Compound & Symmetry & System & Functional & Remark & Result \\
\hline
CaPdIn2 intermetallic & Cmcm & r2SCAN structure, axes a < c < b & PBEsol + Boltzmann transport with a constant mean free path & not checked against measurements & Δρ_⊥/ρ_0 (orbital, averaged over three axes, Bλ = 100 T·nm) 2.8 %; Δρ_⊥/ρ_0 (orbital, averaged over three axes, Bλ = 1000 T·nm) 57 %; ordinary (orbital) longitudinal magnetoresistance averaged over three axes at a field–mean-free-path product of 100 T nm 1.1 %; ordinary (orbital) longitudinal magnetoresistance averaged over three axes at a field–mean-free-path product of 1000 T nm 22 % \\
β-Ga2O3 & - & (N(O) + V(Ga)) complex, in its lowest form at each charge & DFT-HSE06 & the supercell may bias an open shell's anisotropy; not checked against measurements & shift of the defect formation energy on -1.5% hydrostatic volume change, q = +3, Fermi level pinned at the valence band maximum -3 meV; shift of the defect formation energy on +1.5% hydrostatic volume change, q = +3, Fermi level pinned at the valence band maximum -19 meV; ΔE_form (-2% biaxial strain, (001) plane, q = +3, E_F at VBM) -220 meV; ΔE_form (+2% biaxial strain, (001) plane, q = +3, E_F at VBM) 315 meV; ΔE_f (q = +3, E_F = E_VBM) at -1% strain under uniaxial stress along [100] 13 meV; ΔE_f (q = +3, E_F = E_VBM) at +1% strain under uniaxial stress along [100] -26 meV \\
padmaite (BiPdSe) & - & r2SCAN structure & LAK & - & ⟨v_F⟩ 4.48 ×10⁵ m/s \\
bare C54-TiSi2(001) & - & Cl atom (bonded to Ta, and to Ti of the surface; one of 4 alike) of intact adsorbed TaCl5, coverage 0.64 per nm² & r2SCAN+rVV10 & the thin slab distorts; the surface is metastable, as it has a lower form; at best metastable, as a reacted form is lower & Cl–Ta bond length 2.66 angstrom; bond length between adsorbate Cl and surface Ti 2.65 angstrom; height above the topmost non-hydrogen atom of the adsorbate-free surface 2.3 angstrom \\